| Compound | Space group | Case | Method | Remark | Result |
|---|---|---|---|---|---|
| bare Cu(110) | - | ordered monolayer of the phosphonic acid C10H6F17O3P (R-PO(OH)2 → RPO3H* + ½ H2, R = 1H,1H,2H,2H-perfluorodecyl), 3.72 molecules per nm², 2 per cell | rev-vdW-DF2 | this kind of calculation missed its lab check; such tilts were far too large | mean polar angle of the tail axes w.r.t. the surface normal 25 ° |
| hydroxylated bixbyite In2O3(111), with 3.4 bridging OH per nm² | - | surface In atom (bonded to 5 O, and to N of the adsorbate; 1.6 Å below the adsorbate-free surface's top heavy atom) beside the adsorbed product of the step O-H* + SiH(NMe2)3 → O-SiH(NMe2)2* + HNMe2, coverage 0.56 per nm² | PBEsol ΔSCF on r²SCAN+rVV10 geometries | its lab check passed, but had no case like this; its calibration, in a metal, may not carry over; the product may have lower forms | In 3d5/2 BE (vs. E_vac of the adsorbate-free surface, one-point calibration to experiment) 448.40 eV |
| gallium arsenide | - | C_As–V_Ga, spin magnetic moments of 2 and 1 μB in charge states -2 and -3, respectively | HISS + one-dimensional multiphonon theory with HSE06 coupling | the pair isn't bound at some charges; other routes probably dominate; such values missed their lab check badly, and real capture can be far faster | direct MPE electron capture cross section at 300 K (initial charge -2) 5.7e-20 cm² |
| P42/nmc Hf0.5Zr0.5O2 containing 6.25 cation% Al, 6.25 cation% Gd and compensating vacancies on 3.12% of O sites | - | 0 GPa, Hf14Zr14Al2Gd2O62 quasirandom supercell, single configuration | r²SCAN+rVV10 | this method missed its lab check; the tetragonal cell is distorted, and is tetragonal only on average | total energy difference with respect to the polar Pca2_1 polymorph -55.8 meV per formula unit |
| CCHCHCC adsorbed on Al-terminated D023-ZrAl3(110) | - | - | optB88-vdW//rev-vdW-DF2 | the same calculation in rev-vdW-DF2 missed its lab check | formation energy relative to CH4(g) and H2(g) 6.64 eV |
| elementary step *SiF3CH3 → *SiF2CH3 + *F on tetragonal-phase MoSi2(110) with mixed Mo/Si termination | - | - | optB88-vdW//rev-vdW-DF2 | the same calculation in rev-vdW-DF2 missed its lab check; DFT didn't follow the whole path | Ea from the adsorbed reactant 0.67 eV; transition-state energy relative to the gas-phase reactant 0.19 eV |
| amorphous SiO2 with 4.1 OH per nm² | - | reaction (O)2Zr(NMe2)2* + H2O → (O)2Zr(NMe2)(OH)* + HNMe2 (co-reactant's ligand exchange; following O-H* + Zr(NMe2)4 → O-Zr(NMe2)3* + HNMe2 and then O-H* + O-Zr(NMe2)3* → (O)2Zr(NMe2)2* + HNMe2; the grafted Zr is bonded to two O and one OH of the surface), 1.45 nm² cell | r²SCAN+rVV10 | includes a rearrangement of the surface; one patch of a glass that a learned potential made | ZPE contribution to the adsorption energy of the intact reactant 0.12 eV |
| indium zinc oxide (amorphous, 1 In per 5 Zn) | - | O atom (neighbours Zn at 1.84 Å (which has 4 O), Zn at 1.96 Å (4 O), Zn at 2.00 Å (5 O), In at 2.54 Å (5 O)), pristine, quenched model 2, 1 eV broadening, energies calibrated against the measured ZnO peak | r²SCAN with a full core hole | such values missed their lab check; a learned potential made the glass | O K-edge XANES onset energy at σ = 0.25 Mb 531.59 eV; absorption-weighted mean photon energy ⟨E⟩ at the O K edge from 528 to 548 eV 538.62 eV; energy position of peak 1 of 4 in the O K-edge X-ray absorption near-edge structure 533.0 eV; photon energy of O K-edge absorption peak 2 of 4 536.6 eV; position of the 3rd of 4 oxygen K-edge X-ray absorption peaks 541.5 eV; energy of the 4th of 4 peaks in the oxygen K-edge X-ray absorption spectrum 546.7 eV |
| bond scission in SiH3CH3* to give CH3* and SiH3* on Si-terminated NbSi2(10-12) with a pre-existing I adlayer of 5.2 atoms per nm² | - | surface cell area 1.53 nm² | optB88-vdW//rev-vdW-DF2 | the same calculation in rev-vdW-DF2 missed its lab check on clean surfaces' barriers; the surface itself rearranges; the layer rearranges into a higher form than its reference, and a lower one may exist; a lower path, on which other bonds change too, may exist | transition-state energy relative to the gas-phase reactant 1.66 eV |
| CuAl2 | I4/mcm | randomly placed Si atoms on Al sites, 11.9 per 100 lattice sites, or 18% of the Al sites | PBEsol | - | typical spacing from one silicon atom to the closest other silicon atom 3.14 Å; typical nearest-neighbor distance from Si to Cu 2.48 Å; typical nearest-neighbor distance from Si to Al 2.58 Å; typical spacing from one copper atom to the closest other copper atom 2.41 Å; typical nearest-neighbor distance from Cu to Al 2.52 Å; typical spacing from one aluminum atom to the closest other aluminum atom 2.70 Å |
| polar Pca2_1 ZrO2(001) slab between the (110) faces of two tungsten electrodes shorted together | - | 8 cation planes thick, bcc W strained to fit the film, abrupt single-domain model, polarization counted from cubic fluorite, with 1/2 H added for each outermost cation at its top interface | r²SCAN+rVV10 | not checked against measurements | ΔΦBn (mean of top and bottom interfaces, up minus down polarization) -0.09 eV; energy difference between polarization states (up minus down) -0.11 J/m^2; V_top for equally stable P↑ and P↓ states (first order) 0.09 V |
| Ru(10-10) with 4.4 F per nm² on its terrace | - | etch step *RuO3 + *F → RuO3F(g) (the Ru is an adatom, and takes F from the terrace), 0.92 nm² cell | r²SCAN+rVV10 | its electronic state is in doubt; r2SCAN+rVV10's magnetism here may be an artefact; the saddle may be that of another motion | QTAIM charge of the reacting F atom in the transition state -0.63 e |
| ruthenium aluminide | Pm-3m | vacancy-mediated Be diffusion, Al-site substitutional–vacancy pair, vacancy also on the Al site | r2SCAN | in the lowest pair an atom of Ru has filled the Al vacancy and left its own site empty | Bader charge on Be in the most stable configuration 1.49 e; Be magnetic moment in the lowest-energy configuration 0 Bohr magnetons; ground-state relaxation volume -5.2 Å3; shortest Be–Ru interatomic distance in the most stable configuration 2.45 Å; shortest Be–Al interatomic distance in the most stable configuration 2.92 Å |
| β-Si3N4(0001) with 6.0 NH2 and 6.0 NH per nm² | - | etch step (*N)2(*NH)Ge(NH2) + HF(g) + H2O(g) → (*N)2(*NH)GeF + H2O(g) + NH3(g) (HF replacing NH2, with H2O as the proton's relay; Ge in place of the reacting Si atom), 1.50 nm² cell | transition-state theory on HSE06-D3(BJ)//r²SCAN+rVV10 with a CCSD(T) cluster correction | r2SCAN+rVV10 missed its lab check on barriers | log10 of the rate constant in s⁻¹ for reaction from the adsorbed state at 25 °C -7.5; log10 of the rate constant in s⁻¹ for reaction from the adsorbed state at 250 °C 1.2; log10 of the rate constant in s⁻¹ for reaction from the adsorbed state at 600 °C 5.8 |
| the third transition state in the aqueous cleavage of the Si-O bond of SiF3-OHf(OH)3 (a cluster model of a silicate of Hf) by HF2⁻ | - | 3 further explicit waters, etchant at 1 mol/L, associative path; at this point: 2 H transfers | ωB97M-V/SMD//B3LYP-D4 | - | Wiberg bond index (WBI) for the Si-O bond to the departing group 0.58; partial charge on the central Si from IAO population analysis 1.97 e; IAO-derived partial atomic charge on the O being displaced -0.94 e |
| V_O–N complex near the a-ZrO2/a-SiO2 interface | - | z = 1.2 Å into amorphous ZrO2, with z = 0 at interface 1 | r2SCAN | one site in one model; shallow levels aren't counted; the defect moves or rebonds away from this site; includes a wider rearrangement of the stack; a more oxidized form may be more stable | most stable defect charge state with the Fermi energy at the amorphous ZrO2 valence-band edge 5 e; q at EF = E_CBM of amorphous ZrO2 -1 e |
| gaseous Ru(CO)3(PMe3) | - | name: tricarbonyl(trimethylphosphine)ruthenium | G0W0@ωB97X-D3(BJ)//ωB97X-D3(BJ) | not checked against measurements | negative of the energy of occupied level 13 relative to vacuum, counted from the highest, degenerate levels grouped 16.0 eV; negative of the energy of occupied level 14 relative to vacuum, counted from the highest, degenerate levels grouped 17.9 eV; negative of the energy of occupied level 15 relative to vacuum, counted from the highest, degenerate levels grouped 18.4 eV; negative of the energy of occupied level 16 relative to vacuum, counted from the highest, degenerate levels grouped 18.6 eV; negative of the energy of occupied level 17 relative to vacuum, counted from the highest, degenerate levels grouped 23.1 eV; negative of the energy of occupied level 18 relative to vacuum, counted from the highest, degenerate levels grouped 25.0 eV |
| m-hafnium oxide | - | Lu_Hf–Lu_Hf, total spin moment of 1 μB in the -1 charge state and 0 μB in the -2 charge state, with a metastable structure in the -1 charge state | HISS | one charge is never the lowest (negative U); the pair isn't bound at some charges; such values missed their lab check | Eem for electron capture at q = -1 (vertical, if radiative) 3.88 eV |
| rhombohedral perovskite lanthanum aluminate | - | diffusion of interstitial Cr, path: the lowest for long-range travel, charge +2 | PBEsol | rough, as the host's stress is far from linear; a rival form or path lies close; not checked against measurements | volume of migration, defined as +∂Em/∂p 4.6 Å3 |
| (100) surface of molybdenum, initially bare, with 2.5 fluorine atoms added per square nanometer | - | recoil ejection of Mo from the surface, Mo given 7.291 eV along the outward surface normal, 9 Mo-Mo and 1 Mo-F bonds to the rest of the surface, Δz = 1.70 Å below the highest atom, 0.79 nm² cell, 0 K, single run | r²SCAN molecular dynamics | - | magnetisation integrated within the Mo's atomic spheres at t = 172.43 fs 4.51 Bohr magnetons; magnetisation integrated within the Mo's atomic spheres at t = 224.73 fs 4.54 Bohr magnetons |
| tmeda adsorbed on Si-terminated NiSi2(111) precovered with 5.2 Cl per nm² | - | 1.15 nm² cell, tmeda: tetramethylethylenediamine | RPBE//rev-vdW-DF2 | the same calculation in rev-vdW-DF2 missed its lab check on clean surfaces | adsorption energy (negative values indicate binding) 0.42 eV; E_ads − E_ads(clean surface), positive if weaker 0.25 eV |
| antipolar orthorhombic (Pbca) Hf0.25Zr0.75O2 with Al on 12.5% of the cation sites and compensating vacancies on 3.12% of the O sites | - | stress-free, one quasi-random Zr21Hf7Al4O62 cell | HSE06 on r²SCAN+rVV10 geometries | not checked against measurements; a more distorted form of the stress-free polar phase is lower | E_HOMO − E_HOMO(polar Pca2_1 phase), anion-aligned 0.05 eV; lowest unoccupied level relative to that of the polar Pca21 phase, aligned at the anions 0.01 eV |
| the aqueous oxidation of the Si-Si bond of SiH(OSiH3)2-SiH3 (a cluster model of silicon's native oxide) by H2SO5 | - | 3 further explicit waters, etchant at 1 mol/L, its parts already together, an alternative to the lowest path found, multistep oxidation | ωB97M-V/C-PCM//B3LYP-D4 | this method missed its lab check | Gibbs free energy barrier at 25 °C (largest rise from the reactants or any preceding minimum) 103.4 kJ mol⁻¹ |
| a Si dangling bond (backed by two C and one N) with P in place of the Si near the interface of nitrided SiO2 on 4H-SiC(11-20) | - | 0.7 Å into the 4H-SiC from interface 1 | HSE06 | one site in one model; this method missed its lab check | E(+1/0) − EV in terms of the 4H-SiC valence band edge 0.58 eV |